Computed values

## LaAuTl2 (I4/mmm)
r²SCAN results
volume: 26.7 Å³ per atom

## V2Al (I4/mmm)
r²SCAN results
volume: 14.1 Å³ per atom